compound & space group & functional & result \\
\hline
Ti$_{2}$Mg$_{2}$BaO$_{7}$ & #44 & r²SCAN & average atomic basin volume of barium from Bader analysis 21.0 Å^3; average atomic basin volume of magnesium from Bader analysis 4.5 Å^3; average atomic basin volume of titanium from Bader analysis 7.0 Å^3; average atomic basin volume of oxygen from Bader analysis 13.4 Å^3 \\
PtMn$_{3}$S$_{8}$ & #166 & r²SCAN+rVV10 & Pugh's ratio B/G 1.74; longitudinal sound velocity 3.93 km s⁻¹; v$_{t}$ 2.24 km s⁻¹; average acoustic velocity 2.49 km s⁻¹; Debye temperature θ$_{D}$ 278 K; minimum phonon thermal conductivity 0.66 W/(m K) \\
CuCoIrS4 & Imma & r²SCAN & ⟨q$_{Bader}$⟩(Cu) 0.60 e; ⟨q$_{Bader}$⟩(Co) 0.81 e; ⟨q$_{Bader}$⟩(Ir) 0.64 e; ⟨q$_{Bader}$⟩(S) -0.51 e \\
Pt$_{3}$Pd$_{4}$Rh & #25 & r²SCAN & bulk elastic modulus 217 GPa \\
AgBa$_{2}$As$_{3}$ & #69 & r²SCAN+rVV10 & real dielectric function ε$_{1}$(633 nm) 8.9; Im(ε) at 633 nm 10 \\
ScCuOS & #166 & r²SCAN shifted to the HSE06 gap & refractive index extrapolated to infinite wavelength 2.66; ε$_{∞}$ 7.09; refractive index at 589 nm 2.88; birefringence in the long-wavelength limit 0.154; Δn at 589 nm 0.185; direct absorption onset at α = 1 μm⁻¹ 2.83 eV \\
Bi$_{3}$O$_{4}$Cl & #15 & r²SCAN shifted to the HSE06 gap & RI at 589 nm (almost normal to the bc plane) 2.28; refractive index for 589 nm light polarised parallel to the b-axis 2.29; refractive index at 4° from [001] at a wavelength of 589 nm 2.31 \\
Y3Ir2Zn9 & Immm & r²SCAN & C$_{11}$ 171 GPa; C$_{12}$ 51.9 GPa; C$_{13}$ 94.4 GPa; C$_{22}$ 138 GPa; C$_{23}$ 89.3 GPa; C$_{33}$ 145 GPa \\
IrPaS$_{4}$ & #66 & r²SCAN & effective mass of electrons 1.30 m0 \\
SnZr$_{4}$S$_{8}$ & #166 & r²SCAN & Zr–S nearest-neighbor distance 2.56 Å; Sn–S nearest-neighbor distance 2.83 Å \\
Sr3Sn4Sb & I4/mcm & r²SCAN & n(Sn 5s) per atom summed over filled states 1.6; normalized first moment of the occupied Sn 5s projected density of states about E$_{F}$ -6.87 eV; n(Sn 5p) per atom summed over filled states 3.0; n(Sb 5s) per atom summed over filled states 1.8; normalized first moment of the occupied Sb 5s projected density of states about E$_{F}$ -8.24 eV; n(Sb 5p) per atom summed over filled states 4.6 \\
Al$_{2}$Pt$_{2}$MgSc & #164 & r²SCAN & Fermi-level density of states 0.44 per eV per atom \\
Cr$_{2}$MnK$_{3}$Se$_{6}$ & #12 & r²SCAN & manganese 3d density of states at the Fermi energy per eV per manganese atom 0.71; chromium 3d density of states at the Fermi energy per eV per chromium atom 0.11; selenium 4p density of states at the Fermi energy per eV per selenium atom 0.38 \\
MgFeSi2O6 & C2/c & r²SCAN+U & electron effective mass m$_{n}$* (density of states) 0.44 m0; effective DOS N$_{c}$ (T = 300 K) 7.4e+18 cm⁻³; ΔE to next CB (same spin) 0.22 eV; hole effective mass 29 m0; m*$_{DOS}$,h 14 m0; effective valence band density of states (300 K) 1.3e+21 cm⁻³ \\
TaNb6V & Cmmm & r²SCAN & n(Ta 5d) per atom summed over filled states 4.0; normalized first moment of the occupied Ta 5d projected density of states about E$_{F}$ -1.67 eV; n(Nb 4d) per atom summed over filled states 4.3; normalized first moment of the occupied Nb 4d projected density of states about E$_{F}$ -1.71 eV; n(V 3d) per atom summed over filled states 3.7; normalized first moment of the occupied V 3d projected density of states about E$_{F}$ -1.43 eV \\
AuRhTi$_{2}$ & #123 & r²SCAN & Fermi-level density of states 0.69 per eV per atom \\
C$_{12}$H$_{11}$CuIN$_{3}$O & #2 & r²SCAN+rVV10 & magnitude of the O quadrupole coupling constant 9.52 MHz; highest pure quadrupole resonance frequency of oxygen 2.85 MHz; zz component of the I electric-field-gradient tensor in its principal axis system 31.2 ×10²¹ V/m²; η$_{Q}$(I) 0.39; magnitude of the I quadrupole coupling constant 520 MHz; highest pure quadrupole resonance frequency of iodine 151 MHz \\
La3Pt8Ga & R3m & r²SCAN & R at λ = 450 nm 53 %; R at λ = 550 nm 54 %; R at λ = 633 nm 52 %; R at λ = 650 nm 51 % \\
Ag$_{6}$YSi$_{2}$ & #123 & r²SCAN & average atomic basin volume of yttrium from Bader analysis 16.0 Å^3; average atomic basin volume of silver from Bader analysis 18.1 Å^3; average atomic basin volume of silicon from Bader analysis 18.5 Å^3 \\
Cu$_{3}$Pt$_{4}$Pd$_{2}$ & #156 & r²SCAN & CIE L* 85; colour parameter a* 1; yellowness (b*) 4; CIELAB chroma C* 4 \\
ordered K$_{0.5}$Li$_{0.5}$AgI$_{2}$ & #23 & r²SCAN+rVV10 & computed band gap E$_{g}$ 1.7 eV \\
SnRhHo & #189 & r²SCAN & N(E$_{F}$) with SOC 0.54 per eV per atom \\
AlScK$_{2}$O$_{4}$ & #82 & r²SCAN shifted to the HSE06 gap & refractive index extrapolated to infinite wavelength 1.66; ε$_{∞}$ 2.75; refractive index at 589 nm 1.68; birefringence in the long-wavelength limit 0.014; Δn at 589 nm 0.014; Abbe number 46 \\
Cr$_{2}$Dy$_{2}$C$_{3}$ & #12 & r²SCAN & bulk elastic modulus 157 GPa \\
MnFe2Ti3(PO4)6 & P1 & r²SCAN+U & electron effective mass m$_{e}$* at 2° to [111] 26 m0 \\
SrBr3 & Pmmn & r²SCAN+rVV10 & atomic volume 32 Å³ per atom \\
La$_{6}$SbTe$_{3}$S$_{2}$ & #12 & r²SCAN+rVV10 & Fermi-level density of states 0.48 per eV per atom \\
Sc3BiSb2 & Immm & r²SCAN+rVV10 & ⟨q$_{Bader}$⟩(Sc) 1.57 e; ⟨q$_{Bader}$⟩(Bi) -1.49 e; ⟨q$_{Bader}$⟩(Sb) -1.61 e \\
AuPdCaSr & #38 & r²SCAN & interband ε$_{2}$ at 0.5 eV 19; interband ε$_{2}$ at 0.75 eV 26; interband ε$_{2}$ at 1 eV 13; interband ε$_{2}$ at 1.25 eV 16; interband ε$_{2}$ at 1.5 eV 19; interband ε$_{2}$ at 2 eV 15 \\
NH$_{4}$Gd(C$_{2}$O$_{4}$)$_{2}$·H$_{2}$O & #13 & r²SCAN+rVV10 & in-plane conduction-band effective mass 2.2 m0; electron effective mass m$_{n}$* (density of states) 2.4 m0; effective DOS N$_{c}$ (T = 300 K) 9.1e+19 cm⁻³; ΔE to next CB (same spin) 0.18 eV; energy separation to the opposite-spin conduction band minimum 0.02 eV; hole effective mass 4.9 m0 \\
TaLiAs$_{2}$O$_{6}$ & #5 & r²SCAN shifted to the HSE06 gap & direct absorption onset at α = 1 μm⁻¹ 5.20 eV; computed E$_{onset}$ − E$_{g}$ 0.08 eV; direct absorption onset at α = 10 μm⁻¹ 5.26 eV; α$_{dir}$(589 nm) 0.00 per μm; theoretical maximum power conversion efficiency of a 0.5 μm thick solar cell from direct absorption 0.0 % \\
InGd$_{3}$O$_{6}$ & #148 & r²SCAN & C$_{15}$ 6.6 GPa \\